Simulation summary

When the (11-20) surface of ThPtGa (space group P-62m) is calculated with DFT-r2SCAN, the surface energy γ is 1.43 J/m^2.

When a (11-1) slab of LuMoO4 (space group C2/c) is calculated with DFT-r2SCAN, the surface energy γ is 1.18 J/m^2.

We ran DFT-r2SCAN on a (001) slab of YRh4Ge2 (space group Pnma) and found that its surface energy γ is 1.65 J/m^2.

When the (111) surface of Ca4OF6 (space group P42/nmc) is calculated with DFT-r2SCAN, the surface energy γ is 0.79 J/m^2.